Simulation summary

| Crystal | Symmetry | System | Method | Result |
|---|---|---|---|---|
| Lu2FeC4 | Ibam | - | DFT (r2SCAN) | crystallographic density Dx 8.96 g/cm^3; energy above the convex hull of competing phases 5 meV per atom; E_coh per atom 6.60 eV per atom; total density of states (TDOS) at EF 0.06 per eV per atom |
| (CNCl)4(CCl4) | I-4, #82 | - | r2SCAN+rVV10 | crystallographic density Dx 1.73 g/cm^3; E_coh per atom 3.87 eV per atom |
| Na11Mn8(PO4)P8 | C2 | - | DFT (r2SCAN) | crystallographic density Dx 2.96 g/cm^3; energy above the convex hull of competing phases 43 meV per atom; E_coh per atom 3.57 eV per atom |
| Mg2CrO4 | Fd-3m, #227 | - | r2SCAN+U | crystallographic density Dx 3.84 g/cm^3; energy above the convex hull of competing phases 80 meV per atom |
| CsMnPdCl5 | Imma | - | DFT-PBE | crystallographic density Dx 2.41 g/cm^3; energy above the convex hull of competing phases 71 meV per atom; E_coh per atom 3.03 eV per atom |
| LiCrTcO4 | Cmc21 | - | r2SCAN+U | crystallographic density Dx 5.20 g/cm^3 |
| Na2Tl10O5Cl2 | P2/m | - | r2SCAN+rVV10 | crystallographic density Dx 8.39 g/cm^3; energy above the convex hull of competing phases 51 meV per atom; E_coh per atom 3.18 eV per atom |
| Ta3PoI7 | P3m1, #156 | - | r2SCAN+rVV10 | crystallographic density Dx 7.59 g/cm^3; energy above the convex hull of competing phases 3 meV per atom; E_coh per atom 3.92 eV per atom |
| Cs2OsO5 | P63/mmc, #194 | - | DFT (r2SCAN) | crystallographic density Dx 5.05 g/cm^3; E_coh per atom 4.44 eV per atom |
| MgNiO3 | R-3, #148 | spin-unpolarized | DFT (r2SCAN) | crystallographic density Dx 4.68 g/cm^3; E_coh per atom 4.72 eV per atom |
| Lu3Co11B4 | P6/mmm, #191 | - | DFT (r2SCAN) | crystallographic density Dx 9.77 g/cm^3; energy above the convex hull of competing phases 30 meV per atom; E_coh per atom 5.30 eV per atom; total density of states (TDOS) at EF 0.60 per eV per atom |
| Ag2HgP2 | C2/m, #12 | - | r2SCAN+rVV10 | crystallographic density Dx 7.61 g/cm^3; E_coh per atom 2.79 eV per atom; total density of states (TDOS) at EF 0.043 per eV per atom |